DFT results

Within DFT-r2SCAN, GaAl2As2Sb (Imm2, #44) (under biaxial strain of +1.2% in the (010) plane) is found to have a calculated electronic band gap of 1.43 eV.

Within DFT-HSE06, CdGa2Te2Se2 (C2, #5) is found to have an E_f of -0.61 eV atom⁻¹.

LaLiSTe (R-3m, #166) was studied in DFT-PBEsol, where its static ε_r equals 13.3.

Within DFT-r2SCAN, LiAg4H5 (I4/m, #87) (same cell size and shape as LiAg4F5) (remark: without LO-TO splitting) is found to have a highest optical phonon frequency at Γ of 1146 cm⁻¹.

Within DFT-PBEsol, Mg2V3O8 (P63mc, #186) (same cell size and shape as Mg2Mo3O8) (remark: doubtful: the cells may differ in a second way, such as a distortion that only some of them made, so their differences needn't come from the stated change) is found to have a lowest q = 0 optical phonon frequency ν_opt (minus sign if imaginary) of -67.17 cm⁻¹.

Within vdW-DF-cx, IrSiGe (Pmn21, #31) is found to have a density of states within about 0.4 eV of the Fermi energy of 0.380 states/eV per atom.

Within DFT-HSE06, TiCoRuCu (F-43m, #216) is found to have a density of states within about 0.2 eV of the Fermi energy of 0.336 states/eV per atom, a spin polarization near the Fermi level of -38.21 % and a largest local spin magnetic moment μ_spin of 1.904 μ_B.

Within DFT-PBEsol, Ca2Bi3 (Immm, #71) is found to have a density of states within about 0.2 eV of the Fermi energy of 0.442 states/eV per atom, an isotropic shear modulus μ (Hill approximation) of 13.47 GPa, an aggregate Young's modulus Y (VRH) of 36.47 GPa, a polycrystalline Poisson's ratio ν (Hill average) of 0.354, an aggregate compressional wave velocity V_P of 2.818 km s⁻¹ and a S-wave velocity of the polycrystalline material of 1.340 km s⁻¹.

Within DFT-r2SCAN, In4P2AsSb (I-4, #82) is found to have a CBM effective mass of 0.03 m_0.

Within HISS, CaPbWO6 (P312, #149) is found to have a calculated minimum direct band gap of 3.722 eV.

Within DFT-PBEsol, ZrPtAg2 (Cmcm, #63) (same cell size and shape as ZrPtPd2) is found to have a mean nearest-neighbour distance of 2.710 angstrom and a mean distance between the silver site and the 12 closest atoms of 2.818 angstrom.

Within v2-sregTM, TiPdGe (F-43m) is found to have a CBM effective mass of 1.10 m_0.

ScGaAl2N4 (P-42m, #111) (-3% strain applied along the [001] axis) was studied in AM05, where its strain energy E_s equals 3.666 meV per atom and its uniaxial tensile stress (negative in compression) equals -3.130 GPa.

MgCd2Zn3O6 (P3m1, #156) was studied in DFT-r2SCAN, where its CBM effective mass equals 0.18 m_0.

TiMoS3Se (P3m1) was studied in HSE06+D3(BJ), where its calculated electronic band gap equals 0.00 eV.

ordered Mg0.5Cd0.5As2 (F222, #22) was studied in r2SCAN-L, where its cell volume per atom equals 24.9 Å³/atom.

Cu5InF8 (I-4, #82) was studied in DFT-r2SCAN (remark: doubtful: the gap is so narrow that the bands may be crossed or inverted), where its calculated electronic band gap equals 0.14 eV.

Within PET-MAD-S 1.6 (machine-learned potential), Fr2CsH3 (I4/mmm, #139) is found to have a lowest q = 0 optical phonon frequency ν_opt (minus sign if imaginary) of 24.07 cm⁻¹.

Within MACE-MPA-0 (machine-learned potential), Hg4ZnS4Se (R3m) is found to have a C44 of 14.22 GPa, a polycrystalline Poisson's ratio ν (Hill average) of 0.352, an aggregate compressional wave velocity V_P of 3.254 km s⁻¹, a S-wave velocity of the polycrystalline material of 1.554 km s⁻¹ and a Θ_D (elastic) of 174.6 K.

In3GaS3Se3 (R3, #146) (under biaxial strain of -1% in the (0001) plane) was studied in DFT-r2SCAN (remark: without LO-TO splitting), where its highest optical phonon frequency at Γ equals 294 cm⁻¹.

Within DFT-HSE06, tungsten(VI) oxide (P4/nmm, #129) (under biaxial strain of -3.6% in the (100) plane) (remark: doubtful: the cell's symmetry or starting geometry may have kept it from a lower structure) is found to have a highest Γ-point phonon frequency of the simulation cell of 1109 cm⁻¹, a strain energy E_s of 74.50 meV per atom and a mean in-plane stress σ_∥ (positive = tensile) of -1.820 GPa.

Within EAM (force field), D019 WCo3 (+3% biaxial (10-10) strain at constant perpendicular cell length) (remark: without LO-TO splitting) is found to have a highest optical phonon frequency at Γ of 285 cm⁻¹.

Within DFT-PBEsol, Pt2Si (I4/mmm) is found to have a density of states within about 0.2 eV of the Fermi energy of 0.250 states/eV per atom and a ⟨v_F⟩ of 10.52 10⁵ m/s.

NbRuIrCo (Pmmm, #47) (under biaxial strain of -1.6% in the (001) plane) was studied in HSE03+SOC, where its calculated electronic band gap equals 0.00 eV.

Within PET-MAD-S 1.6 (machine-learned potential), LuIn2S4 (Imma) is found to have an isotropic shear modulus μ (Hill approximation) of 14.55 GPa, an aggregate Young's modulus Y (VRH) of 40.38 GPa, a highest Γ-point phonon frequency of the simulation cell of 295.7 cm⁻¹, a polycrystalline Poisson's ratio ν (Hill average) of 0.388, an aggregate compressional wave velocity V_P of 3.929 km s⁻¹ and a S-wave velocity of the polycrystalline material of 1.684 km s⁻¹.

Within DFT (LDA), sodium chloride (under biaxial strain of +2.4% in the (110) plane) is found to have a strain energy E_s of 4.170 meV per atom and a mean in-plane stress σ_∥ (positive = tensile) of 1.305 GPa.

MgCdHg2Te4 (I-42m, #121) was studied in DFT-r2SCAN (remark: without LO-TO splitting), where its highest optical phonon frequency at Γ equals 242 cm⁻¹.

Within r2SCAN+SOC, ZrW2Si2 (P4/mbm, #127) is found to have a density of states within about 0.2 eV of the Fermi energy of 0.599 states/eV per atom.

Within r2SCAN+rVV10, Ba2SrMn2O8 (R-3m, #166) is found to have a cell volume per atom of 14.8 Å³/atom.

vacancy-ordered double perovskite Cs2SnBr6 (Fm-3m) was studied in DFT-r2SCAN, where its calculated minimum direct band gap equals 1.818 eV.

Within DD-r2SCANH, Sr2MgTe3 (P-3m1, #164) is found to have a calculated minimum direct band gap of 3.481 eV.

ScCuAl2 (P4/mmm, #123) was studied in PET-OMat-S (machine-learned potential) (remark: without LO-TO splitting), where its highest optical phonon frequency at Γ equals 342 cm⁻¹.